{"formula": "Pnma YAlO3 (001)/P2/c ScTaO4 (110) junction, coincidence cell 2", "xc": "r2SCAN+rVV10", "interfacial work of separation [J m-2]": 2.21, "shortest nearest-neighbour distance across the interface [angstrom]": 1.88, "dipole potential step across the interface [eV]": 0.784}
{"formula": "Fm-3m NaCl (100)/Fd-3m CoAl2O4 (100)", "xc": "r2SCAN+rVV10 with HSE06 band edges", "valence band discontinuity ΔEv (positive if higher in NaCl) [eV]": -1.77, "conduction band discontinuity ΔEc (positive if higher in NaCl) [eV]": -0.172}
{"formula": "P42/mnm V8N (100)/P63/mmc Ti (10-11) junction", "xc": "r2SCAN+rVV10", "interfacial work of separation [J m-2]": 4.70, "shortest nearest-neighbour distance across the interface [angstrom]": 2.38, "work function of V8N minus that of Ti [eV]": 0.795}
{"formula": "Fm-3m Al (100)/Fm-3m NaBr (100) junction", "xc": "r2SCAN+rVV10", "remark": "this method failed a lab check: work of separation", "interfacial work of separation [J m-2]": 0.267}
{"formula": "Fm-3m MgSe (100)/F-43m GaN (110)", "xc": "r2SCAN+rVV10 with HSE06 band edges", "valence band discontinuity ΔEv (positive if higher in MgSe) [eV]": 1.20, "conduction band discontinuity ΔEc (positive if higher in MgSe) [eV]": 0.736}
{"formula": "MoO3/HgI2 heterobilayer", "xc": "r2SCAN+rVV10", "remark": "unreliable, as it has next to no gap", "interface binding energy [meV/Å²]": 6.47, "interface spacing [angstrom]": 3.17, "interlayer dipole step [eV]": 0.357}
{"formula": "Pna21 MgSiN2(010) on Pmc21 InGaN2(010) [wurtzite (10-10)]", "xc": "r2SCAN+rVV10 with HSE06 band edges", "valence band discontinuity ΔEv (positive if higher in MgSiN2) [eV]": -0.277, "conduction band discontinuity ΔEc (positive if higher in MgSiN2) [eV]": 3.72}
{"formula": "P-3m1 NiTe2 (0001)/P42/mnm SnO2 (110) junction, coincidence cell 2", "xc": "r2SCAN+rVV10", "shortest nearest-neighbour distance across the interface [angstrom]": 2.14, "dipole potential step across the interface [eV]": -1.27}
{"formula": "amorphous SiO2/HfO2 gate stack with 75% Pa–25% Ta oxide dipole layer", "xc": "r²SCAN", "remark": "a learned potential made the glass", "thickness increase [angstrom]": 3.32, "energy relative to the crystalline oxide, normalised per cation [eV]": 0.231}
{"formula": "PtTeSe/ZrS2 heterobilayer", "xc": "HSE06 with r2SCAN's spin-orbit shift", "computed Eg(ZrS2) [eV]": 1.98, "computed Eg(PtTeSe) [eV]": 1.13}
{"formula": "MnLa3N5", "sg": "I4/mcm", "xc": "r²SCAN", "incompressibility [GPa]": 137}
{"formula": "F-43m ZnTe (110)/P-3m1 BaMg2Bi2 (0001) junction", "xc": "r2SCAN+rVV10", "interfacial work of separation [J m-2]": 0.488, "shortest nearest-neighbour distance across the interface [angstrom]": 2.75, "dipole potential step across the interface [eV]": 0.823}
{"formula": "Pnma SrZrO3 (001)/F-43m CdTe (110) junction", "xc": "r2SCAN+rVV10", "interfacial work of separation [J m-2]": 0.653, "shortest nearest-neighbour distance across the interface [angstrom]": 2.20, "dipole potential step across the interface [eV]": -0.371}
{"formula": "Rh on BP(110)", "xc": "r2SCAN with HSE06 band edges", "remark": "this method failed a lab check: a barrier's change between two contacts on one III–V crystal; this method failed a lab check: a barrier's change between two nitrides or other such compounds on Si or Ge", "Schottky barrier Φn [eV]": 1.48, "Schottky barrier Φp [eV]": 0.464}
{"formula": "F-43m TiPtGe (110)/R-3m CuAlO2 (01-12) junction", "xc": "r2SCAN+rVV10", "interfacial work of separation [J m-2]": 1.90, "shortest nearest-neighbour distance across the interface [angstrom]": 1.96, "dipole potential step across the interface [eV]": 0.271}
{"formula": "Fm-3m Cu(111) on I41/amd HfSiO4(100)", "xc": "r2SCAN+rVV10 with HSE06 band edges", "remark": "this method failed a lab check: a barrier's change between two metals on one substrate", "Schottky barrier Φn [eV]": 2.69, "Schottky barrier Φp [eV]": 4.60}
{"formula": "Fm-3m CsF (100)/Ia-3 Y2O3 (110)", "xc": "r2SCAN+rVV10 with HSE06 band edges", "valence band discontinuity ΔEv (positive if higher in CsF) [eV]": -2.13, "conduction band discontinuity ΔEc (positive if higher in CsF) [eV]": -0.459}
{"formula": "R-3m B6P (10-11)/Imma Zn2SnO4 (010) [spinel (110)] junction", "xc": "r2SCAN+rVV10", "interfacial work of separation [J m-2]": 3.34, "shortest nearest-neighbour distance across the interface [angstrom]": 1.46, "dipole potential step across the interface [eV]": 1.92}
{"formula": "P42/ncm AuI (001)/Pbam PbZrO3 (001) junction", "xc": "r2SCAN+rVV10", "interfacial work of separation [J m-2]": 0.388, "shortest nearest-neighbour distance across the interface [angstrom]": 3.09, "dipole potential step across the interface [eV]": -0.0570}
{"formula": "Pm-3m BaZrO3 (100)/Pa-3 PtP2 (100) junction", "xc": "r2SCAN+rVV10", "interfacial work of separation [J m-2]": 1.19, "shortest nearest-neighbour distance across the interface [angstrom]": 1.65, "dipole potential step across the interface [eV]": -2.02}
{"formula": "I23 Bi12GeO20 (110)/I23 Bi12SiO20 (110) junction", "xc": "r2SCAN+rVV10", "interfacial work of separation [J m-2]": 1.55, "shortest nearest-neighbour distance across the interface [angstrom]": 2.21, "dipole potential step across the interface [eV]": -0.00727}
{"formula": "Fm-3m LiF (100)/Pm-3m RbCaF3 (100)", "xc": "r2SCAN+rVV10 with HSE06 band edges", "valence band discontinuity ΔEv (positive if higher in LiF) [eV]": -0.0563, "conduction band discontinuity ΔEc (positive if higher in LiF) [eV]": 3.08}
{"formula": "Pm-3m LaSn3 (100)/Fm-3m NaF (100) junction", "xc": "r2SCAN+rVV10", "remark": "this method failed a lab check: work of separation", "interfacial work of separation [J m-2]": 0.386}
{"formula": "Pm-3m SrTiO3(110) on F-43m ZnS(110)", "xc": "r2SCAN+rVV10", "interfacial work of separation [J m-2]": 1.06, "shortest nearest-neighbour distance across the interface [angstrom]": 2.02, "dipole potential step across the interface [eV]": -1.25}